DFT results

Formula	Space group	Case	Method	Remark	Result
Ta-W compound Ta2W7	P-3m1	-	PET-OMat-S (machine-learned potential)	-	lowest Γ-point phonon frequency excluding acoustic modes (imaginary reported as negative) 104.8 1/cm
Pt-Cd-Al compound Pt4Cd3Al	I4/mmm	-	DFT (PBEsol)	doubtful	bulk modulus B 177 GPa
AgSiBi2Te4	P2/m	under an applied pressure of 2 GPa	DFT (PBEsol)	-	atomic volume 26.8 A^3/atom
yttrium scandium indium nitride Y2ScInN	P4/mmm	-	DFT (PBEsol)	-	C33 192.7 GPa; C44 78.58 GPa; Poisson's ratio (Voigt–Reuss–Hill average) 0.204; longitudinal wave velocity of the polycrystalline aggregate 5.846 km/s; transverse acoustic velocity vT in polycrystalline form 3.565 km/s; Debye temperature from elastic constants 430.7 K